formula  space group  case  method  remark  result
Sr3TeSe2  P-3m1  holes  HSE06+SOC  -  Seebeck coefficient at 600 K (doping 1e+18 per cm³) 531 μV/K; Seebeck coefficient at 600 K (doping 1e+19 per cm³) 336 μV/K; Seebeck coefficient at 600 K (doping 1e+20 per cm³) 158 μV/K; Seebeck coefficient at 600 K (doping 1e+21 per cm³) 56 μV/K
potassium magnesium chloride (KMgCl<sub>3</sub>)  P4/mbm, tetragonal  n-type conduction  HSE06+SOC  -  Seebeck coefficient at 600 K (doping 1e+18 per cm³) -464 μV/K; Seebeck coefficient at 600 K (doping 1e+19 per cm³) -270 μV/K; Seebeck coefficient at 600 K (doping 1e+20 per cm³) -104 μV/K
SrAl<sub>2</sub>(P<sub>2</sub>O<sub>7</sub>)<sub>2</sub>  P-1, triclinic  p-type conduction  r2SCAN+SOC  The holes are so heavy that they may hop rather than move in bands, which the calculation assumes  Seebeck coefficient at 600 K (doping 1e+18 per cm³) 795 μV/K; Seebeck coefficient at 600 K (doping 1e+19 per cm³) 596 μV/K; Seebeck coefficient at 600 K (doping 1e+20 per cm³) 398 μV/K; Seebeck coefficient at 600 K (doping 1e+21 per cm³) 201 μV/K
BiTeO<sub>4</sub>  Cc, monoclinic  p-type conduction  r2SCAN+SOC  -  Seebeck coefficient at 600 K (doping 1e+18 per cm³) 750 μV/K; Seebeck coefficient at 600 K (doping 1e+19 per cm³) 552 μV/K; Seebeck coefficient at 600 K (doping 1e+20 per cm³) 354 μV/K; Seebeck coefficient at 600 K (doping 1e+21 per cm³) 159 μV/K
ZnSnF6  R-3  holes  HSE06+SOC  -  Seebeck coefficient at 600 K (doping 1e+18 per cm³) 830 μV/K; Seebeck coefficient at 600 K (doping 1e+19 per cm³) 632 μV/K; Seebeck coefficient at 600 K (doping 1e+20 per cm³) 433 μV/K; Seebeck coefficient at 600 K (doping 1e+21 per cm³) 234 μV/K
KLaGeS<sub>4</sub>  P2<sub>1</sub>, monoclinic  n-type conduction  r2SCAN+SOC  -  Seebeck coefficient at 600 K (doping 1e+18 per cm³) -662 μV/K; Seebeck coefficient at 600 K (doping 1e+19 per cm³) -464 μV/K; Seebeck coefficient at 600 K (doping 1e+20 per cm³) -269 μV/K; Seebeck coefficient at 600 K (doping 1e+21 per cm³) -88 μV/K
In<sub>3</sub>GaO<sub>6</sub>  Ia-3, cubic  n-type conduction  r2SCAN+SOC  -  Seebeck coefficient at 600 K (doping 1e+18 per cm³) -385 μV/K; Seebeck coefficient at 600 K (doping 1e+19 per cm³) -197 μV/K; Seebeck coefficient at 600 K (doping 1e+20 per cm³) -63 μV/K
Au2TeS  Cm  holes  r2SCAN+SOC  The undoped crystal's own electrons and holes change the coefficient by 10 μV/K or more up to 10²⁰ per cm³ at 300 K, up to 10²¹ at 600 K and up to 10²¹ at 900 K, and the second set's often at heavier doping and lower temperature too. Those values, of which some even have their sign reversed, hang on the overlap, and on giving electrons and holes the same relaxation time. r2SCAN can close a real gap. HSE06 gives these bands no gap  Seebeck coefficient at 600 K (doping 1e+18 per cm³) -12 μV/K; Seebeck coefficient at 600 K (doping 1e+19 per cm³) -11 μV/K; Seebeck coefficient at 600 K (doping 1e+20 per cm³) 5 μV/K; Seebeck coefficient at 600 K (doping 1e+21 per cm³) 57 μV/K
CsAg<sub>3</sub>Se<sub>2</sub>  C2/m, monoclinic  p-type conduction  r2SCAN+SOC  The undoped crystal's own electrons and holes change the coefficient by 10 μV/K or more up to 10¹⁸ per cm³ at 600 K and up to 10¹⁹ at 900 K, and the second set's often at heavier doping and lower temperature too. Those values, of which some even have their sign reversed, hang on the gap, and on giving electrons and holes the same relaxation time. r2SCAN usually makes a gap too narrow. HSE06 gives these bands a gap of 0.94 eV  Seebeck coefficient at 600 K (doping 1e+18 per cm³) 346 μV/K; Seebeck coefficient at 600 K (doping 1e+19 per cm³) 433 μV/K; Seebeck coefficient at 600 K (doping 1e+20 per cm³) 244 μV/K; Seebeck coefficient at 600 K (doping 1e+21 per cm³) 93 μV/K
CsSbS<sub>2</sub>  P2<sub>1</sub>/c, monoclinic  p-type conduction  HSE06+SOC  -  Seebeck coefficient at 600 K (doping 1e+18 per cm³) 770 μV/K; Seebeck coefficient at 600 K (doping 1e+19 per cm³) 572 μV/K; Seebeck coefficient at 600 K (doping 1e+20 per cm³) 373 μV/K; Seebeck coefficient at 600 K (doping 1e+21 per cm³) 172 μV/K
SrSi(AsO<sub>4</sub>)<sub>2</sub>  C2/m, monoclinic  p-type conduction  HSE06+SOC  -  Seebeck coefficient at 600 K (doping 1e+18 per cm³) 745 μV/K; Seebeck coefficient at 600 K (doping 1e+19 per cm³) 547 μV/K; Seebeck coefficient at 600 K (doping 1e+20 per cm³) 349 μV/K; Seebeck coefficient at 600 K (doping 1e+21 per cm³) 156 μV/K
K2Zr(IO3)6  R-3  holes  HSE06+SOC  -  Seebeck coefficient at 600 K (doping 1e+18 per cm³) 730 μV/K; Seebeck coefficient at 600 K (doping 1e+19 per cm³) 531 μV/K; Seebeck coefficient at 600 K (doping 1e+20 per cm³) 333 μV/K; Seebeck coefficient at 600 K (doping 1e+21 per cm³) 135 μV/K
Sc2AlF9  P-3m1  holes  r2SCAN+SOC  -  Seebeck coefficient at 600 K (doping 1e+18 per cm³) 864 μV/K; Seebeck coefficient at 600 K (doping 1e+19 per cm³) 666 μV/K; Seebeck coefficient at 600 K (doping 1e+20 per cm³) 468 μV/K; Seebeck coefficient at 600 K (doping 1e+21 per cm³) 268 μV/K
Ba<sub>3</sub>SrNb<sub>2</sub>O<sub>9</sub>  P6<sub>3</sub>/mmc, hexagonal  p-type conduction  r2SCAN+SOC  -  Seebeck coefficient at 600 K (doping 1e+18 per cm³) 722 μV/K; Seebeck coefficient at 600 K (doping 1e+19 per cm³) 524 μV/K; Seebeck coefficient at 600 K (doping 1e+20 per cm³) 327 μV/K; Seebeck coefficient at 600 K (doping 1e+21 per cm³) 146 μV/K
Ba<sub>2</sub>SrF<sub>6</sub>  Immm, orthorhombic  n-type conduction  HSE06+SOC  -  Seebeck coefficient at 600 K (doping 1e+18 per cm³) -496 μV/K; Seebeck coefficient at 600 K (doping 1e+19 per cm³) -300 μV/K; Seebeck coefficient at 600 K (doping 1e+20 per cm³) -126 μV/K
PtOF2  Pca21  holes  r2SCAN+SOC  The undoped crystal's own electrons and holes change the coefficient by 10 μV/K or more up to 10¹⁸ per cm³ at 600 K and up to 10²⁰ at 900 K, and the second set's often at heavier doping and lower temperature too. Those values, of which some even have their sign reversed, hang on the gap, and on giving electrons and holes the same relaxation time. r2SCAN usually makes a gap too narrow. HSE06 gives these bands a gap of 2.24 eV; The holes are so heavy that they may hop rather than move in bands, which the calculation assumes  Seebeck coefficient at 600 K (doping 1e+18 per cm³) 641 μV/K; Seebeck coefficient at 600 K (doping 1e+19 per cm³) 576 μV/K; Seebeck coefficient at 600 K (doping 1e+20 per cm³) 380 μV/K; Seebeck coefficient at 600 K (doping 1e+21 per cm³) 184 μV/K